Computed values

LDA gives Hg₃SnS₄ (Pm-3m) an average volume per atom of 20.2 Å^3/atom. r2SCAN predicts that YGa3 (Pm-3m) (-3% biaxial strain in the (001) plane, other dimensions held) has a lowest optical phonon frequency at Γ (imaginary shown as negative) of 92.20 1/cm. PBEsol gives Hf2V6SiGe3 (C2) a density of electronic states g(E) within roughly 0.4 eV on either side of the Fermi level of 0.901 states/eV per atom. HSEsol gives Sc₃CrHf₃N₈ (R-3m) a largest on-site spin moment of 2.701 μB. HSE06+D3(BJ) predicts that C₄H₈N₁₀O₈ (P-1) (under an applied pressure of 1.5 GPa) (remark: doubtful) has an effective mass of electrons of 3.92 m0. r2SCAN gives Cs2Na2ZrSe4 (C222) a ΔH_f of -1.49 eV/atom. PBEsol+SOC gives VMnPd6 (P4/mmm) (at 10 GPa) a magnetic moment per atom of 0.59 μ_B/atom. HSE06 predicts that CuGeF₄ (C2/c) has a magnetic moment per atom of 0.17 μ_B/atom.